Simulation summary

| Formula | Case | Method | Remark | Passivation reaction energy (negative if exothermic) exchanging atoms with H2 molecules and Cl2 molecules at a Fermi level at mid-gap of Si [eV] | Passivation reaction energy (negative if exothermic) from HCl (Fermi level at mid-gap of Si) [eV] |
|---|---|---|---|---|---|
| O vacancy with added H and Cl near the interface of SiO2 on Si(001) (model 2) | depth in Si = 0.8 Å, relative to interface 1 | HISS | one site in one model; not checked against measurements | -1.11 | -0.09 |